2H-BaNiO3 (space group P63/mmc), K on Ba's site, in the growth that favours it most / r2SCAN with HSE06 band edges (remark: further charges may be stable) / formation energy ΔE_f with the Fermi level at the center of the bandgap 0.86 eV
Mg5Pt4Au (space group P4/mmm), (001) surface, ending in half a plane of Au over Mg / r²SCAN / electron work function 4.4 eV
monoclinic HfO2 (space group P21/c), C on O's site next to In on Hf's site / HSE06 (remark: the host may rearrange around C_O–In_Hf(+2)) / E(3+/2+) - E_VBM 2.83 eV / E_CBM - E(3+/2+) 2.85 eV / E(2+/0) - E_VBM 3.11 eV / E_CBM - E(2+/0) 2.57 eV
monoclinic Ag2 Mg3 Y2 (space group No. 12), (001) slab, top layer Mg, then Y / r²SCAN / electron work function 3.4 eV
orthorhombic Ge1 Te4 Zr1 (space group No. 36), interstitial H atom (H_i), at the allowed chemical potentials that minimize its formation energy / r2SCAN+rVV10 with HSE06 band edges / formation energy ΔE_f with the Fermi level at the center of the bandgap 1.48 eV
MgInAlTe4 (space group I-4), Al vacancy / r2SCAN+rVV10 with HSE06 band edges / emission linewidth at 300 K for electron capture by the 0 charge state 0.45 eV
(AlxAs1−x)2O3 (x = 0.875) (space group No. 167), disordered solid solution / HSE06 / calculated band gap with SOC 4.12 eV
tetragonal Ba2 O6 Ti1 V1 (space group No. 139), (110) slab, top layer TiVO4, then Ba2O2, from the bulk band edges / r2SCAN+U / ionization potential 5.8 eV